With r²SCAN, we obtain for LaPt₆B₂ in P6/mmm a formation energy from the elements of -0.76 eV/atom. With r²SCAN, we obtain for NiCu₂ in P3̄m1 a lowest antisite pair formation energy of 0.12 eV. With an optimally tuned hybrid (PBE-based), we obtain for Sr₂ZnN₂ in I4/mmm a tuned amount of Fock exchange in the short range of 14.9 % and a quadratic spread of the Wannier function used to tune the functional of 2.24 Å². Calculations on the HgBiAs (112̄0) surface in P3m1 with r2SCAN+rVV10 yield a surface energy γ of 0.48 J/m2. Calculations on the (111) surface of FeSi2 in Fm-3m with the study of adsorption in BEEF-vdW (on RPBE's structures) yield a Bayesian error estimate σ for the adsorption energy of hydrogen (BEEF-vdW) of 0.10 eV, a Bayesian error estimate for the CH₃ adsorption energy (BEEF-vdW) of 0.12 eV and a standard deviation of E_ads(H) − E_ads(CH₃) over the BEEF-vdW ensemble of 0.08 eV. With HSE, we obtain for NaY(SO4)2 in C2/m a computed band gap E_g of 7.08 eV. Calculations on Co₁₆PtSi₁₅ in Fm3̄m with r²SCAN yield a magnetization M of 0.41 μ_B/atom. Calculations on ordered Mg₀.₅Zn₀.₅S in P4̄m2 with r2SCAN+rVV10 yield a D_calc of 3.06 g/cm³, a decomposition energy (negative if stable) of 46 meV per atom and a cohesive energy of 3.70 eV/atom.